1. non-crystalline InGaZnO4, Zn atom (bonded to 4 O; 3.69 Å from the defect) at an O vacancy (charge +2; the missing O was bonded to 1 Ga and 2 Zn; nearest metals Zn at 1.9 Å, Ga at 2.1 Å, Zn at 2.6 Å, Zn at 2.8 Å and Zn at 3.3 Å): LAK on r²SCAN geometries (remark: such values missed their lab check; a learned potential made the glass) C_Q(⁶⁷Zn) 37.3 MHz
2. SiO2(101) (α-cristobalite, single SiOH: 4.9 nm⁻²), Hf atom (in C7H11HfO2; bonded to 2 O and 5 C, and to O of the surface) of the adsorbed product of the step O-Hf(MeCp)2(OMe)* + H2O → O-Hf(MeCp)(OH)(OMe)* + MeCpH (earlier: Hf(MeCp)2Me(OMe) binds at O-H and loses Me as CH4), at a coverage of 0.61/nm²: PBEsol ΔSCF on r²SCAN+rVV10 geometries (remark: not checked against measurements; the product may have lower forms; less sure for a transition metal in a compound) core-level Hf 4f7/2 binding-energy shift (relative to Hf bonded to O and 11 C in gaseous Hf(MeCp)2Me(OMe)) 1.20 eV